Computed values

According to derived from the RPA on the volume (on r2SCAN's orbitals), SiP2O7 in P21/c has a RPA mass density of 3.562 g/cm^3. As measured, it has a density of 3.046 g/cm³ (AIII, monoclinic, single crystal, X-ray density, X-ray diffraction). At the derived from the RPA on the volume (on r2SCAN's orbitals) level, AgInSeTe in I2_12_12_1, orthorhombic shows a RPA mass density of 5.85 g/cm^3. At the derived from the RPA on the volume (on r2SCAN's orbitals) level, Al11NO15 in P1, triclinic shows a RPA mass density of 3.646 g/cm^3. According to derived from the RPA on the volume (on r2SCAN's orbitals), Hg2MgSe3 in Imm2, orthorhombic has a RPA mass density of 6.58 g/cm^3.